DFT results

crystal & symmetry & system & functional & remark & result \\
\hline
ZrSn3S6Te2 & Cm & Cl substituting for S (site 2 of 4), 1 in 12 & r2SCAN+SOC & doubtful: it includes the strain energy of another functional's geometry & substitution energy -0.6 eV \\
Au1 Bi2 In8 & - & (100) thin film, ca. 8 Å thick, in the ordered crystal's own setting, outermost In sites occupied by Ga & PBEsol & - & mean distance to the nearest neighbour 2.952 Å; height between the outermost atoms 5.263 Å; distance from a replaced site to the nearest atom of the rest of the film 2.936 Å \\
MnAuCuAl & F-43m & (110) surface, 4.3 Å film & MACE-MPA-0 (machine-learned potential) & - & surface energy 1.1 J/m² \\
La1 P1 Rh1 & P63/mmc & (11-20) slab, 6.1 Å thin film & r2SCAN & - & mean distance to the nearest neighbour 2.545 Å; distance between the film's outermost nuclei 4.137 Å; shortest distance between two atoms 2.220 Å \\
C1 Cr1 Fe2 Sn1 & P4/mmm & - & PBEsol+DMFT & - & largest lasting moment of a d shell in the paramagnet 1.233 μB; largest instantaneous moment of a d shell 2.281 μB \\
S4 Sn1 Zr1 & P1 & - & HSE06+D3(BJ) & - & calculated widest gap near the Fermi level 0.833 eV; calculated gap between filled and empty levels 0.833 eV \\
AuCu5Sn3Bi3 & P3m1 & neutral Au-on-Sn antisite (site 2 of 3), 36-atom cell & PBEsol & - & density of states within about 0.4 eV of the Fermi level 0.373 states/eV per atom \\
URhIn & P-62m & (10-10) surface, 6.2 Å film & PBEsol & doubtful & density of states within about 0.2 eV of the Fermi level 2.362 states/eV per atom; spin polarisation near the Fermi level 65.39 % \\
Ca3 Ga1 In1 & - & (001) thin film, ~8 Å slab cut parallel to the {110} planes of the tetragonal parent structure & PBEsol & - & density of states within about 0.2 eV of the Fermi level 0.805 states/eV per atom \\
Ba3 Bi1 Cl3 Sb2 Sr3 & Cm & - & LDA & - & hole mass (harmonic mean over directions) 0.452 m_e \\
Mg6Ir2Ag & P-3m1 & - & r2SCAN & - & volume 17 Å³ per atom \\
Ba1 Ni1 O3 & P63mc & (11-20) slab, 8.4 Å thin film & HSE12 & - & calculated smallest direct gap 2.929 eV \\
Zr2IrPtCu2Al2 & P-4m2 & - & SevenNet-0 (machine-learned potential) & doubtful: it relaxed to a cell whose proportions differ from the given one's by over 8% & volume 16 Å³ per atom \\
Ga1 Ir1 Zr4 & P4/mcc & neutral zirconium-site vacancy, 24-atom cell, μi = μi(pure element) & PET-MAD-S 1.6 (machine-learned potential) & - & defect formation energy 2.6 eV \\
Ag2 Fe1 La5 & Pbam & (010) slab, 12.2 Å thin film & PBEsol & - & density of states within about 0.2 eV of the Fermi level 0.987 states/eV per atom \\
CdHg2ZnS4 & I-42m & (100) surface, 14.3 Å film & PBEsol & - & ionization potential 6.3 eV \\
Ba1 Nb4 O6 & P4/mmm & calcium-on-barium substitution, sublattice concentration 1/4 & r2SCAN+SOC & - & density of states within about 0.4 eV of the Fermi level 0.232 states/eV per atom \\
Al3 Cu2 Ni1 Zr3 & P-62m & (10-10) slab, 5.6 Å thin film & PBEsol & - & density of states within about 0.2 eV of the Fermi level 1.075 states/eV per atom \\
Ba3 O9 Y4 & R3 & - & SCAN & doubtful: it includes the strain energy of another functional's geometry & energy of formation -3.6 eV per atom \\
RbCrSe2 & R-3m & (11-20) surface, 7.6 Å film & PET-OMat-S (machine-learned potential) & - & surface energy 0.3 J/m² \\
Al1 C2 Hf1 & P4/mmm & (110) slab, 13.5 Å thin film & LDA & - & density of states within about 0.2 eV of the Fermi level 0.605 states/eV per atom \\
N2 Ti1 Zr2 & C2/m & (010) slab, 4.6 Å thin film & HISS & - & work function 3.1 eV \\
Mo1 Ni1 Si1 & Pnma & (100) slab, 6.0 Å thin film & r2SCAN & - & surface energy 3.0 J/m² \\
Cr3 Nb6 V1 Zr2 & Cmmm & - & HSE06 & - & volume 17 Å³ per atom \\